DFT results

| Crystal | Space group | System | Theory | Remark | Highest phonon wavenumber at q = 0 (without LO–TO splitting) [1/cm] |
|---|---|---|---|---|---|
| Fe₃Mn₂Ni₂ | I4mm | - | MACE-MPA-0 (machine-learned potential) | without LO-TO splitting | 260 |
| FLuS | R-3m | +2.25% shear strain between [0001] and [11-20] | r2SCAN | without LO-TO splitting | 474 |
| NiRu₉ | P-6m2 | - | PET-OMat-S (machine-learned potential) | without LO-TO splitting | 259 |
| TiCu2Zn | P4/mmm | - | HSE06 | without LO-TO splitting | 244 |
| Au₃CsRb₂Sb₂ | R-3m | - | PBEsol | without LO-TO splitting | 189 |
| La5OsSe4 | I4/m | - | PET-OMat-S (machine-learned potential) | without LO-TO splitting | 160 |
| AgCuIr₄ | Amm2 | - | PBEsol | without LO-TO splitting | 218 |
| CuNiPdSb | Pmmm | - | HSE06 | without LO-TO splitting | 212 |
| AlTaZr | P6₃/mmc | - | PBEsol | without LO-TO splitting | 351 |
| Na3Mn2AsO6 | C2/m | - | SevenNet-0 (machine-learned potential) | without LO-TO splitting | 544 |
| VTaSe4 | P2/c | - | r2SCAN | doubtful; without LO-TO splitting | 244 |
| NiTi₇ | I4/mmm | - | MEAM (force field) | doubtful: it relaxed to a cell whose proportions differ from the given one's by over 8%; without LO-TO splitting | 942 |
| InK₂ | P6/mmm | - | PBEsol | without LO-TO splitting | 117 |
| CoO₄V | P2/c | - | SevenNet-l3i5 (machine-learned potential) | without LO-TO splitting | 778 |
| tetrafluoromethane | C2/c | at 2 GPa | r2SCAN+D3(BJ) | without LO-TO splitting | 1302 |
| AlCoNbNi | F-43m | - | SevenNet-l3i5 (machine-learned potential) | without LO-TO splitting | 240 |
| Al₄AsInP₄ | I-4 | - | GFN1-xTB (tight binding) | without LO-TO splitting | 399 |
| AsGa₅P₄ | R-3m | - | MACE-MPA-0 (machine-learned potential) | without LO-TO splitting | 216 |
| MgZn2SeTe2 | P3m1 | - | PET-OMAD-S (machine-learned potential) | without LO-TO splitting | 303 |
| TiFeNiGa | F-43m | - | PBEsol | not the ground state; without LO-TO splitting | 268 |
| Pt4CoAl5 | P4/mmm | - | HSE06 | without LO-TO splitting | 375 |
| BaP₃W | C2/m | - | PET-OMat-S (machine-learned potential) | without LO-TO splitting | 396 |
| Bi2RuCoO6 | C2/m | - | MACE-MPA-0 (machine-learned potential) | without LO-TO splitting | 556 |
| Br₆Cs₂MgPd | I4/mmm | - | PET-MAD-S 1.6 (machine-learned potential) | without LO-TO splitting | 335 |